Computed values

r2SCAN meta-GGA gives O4ScTa (space group Cmmm) a V/N of 11.9 A^3/atom.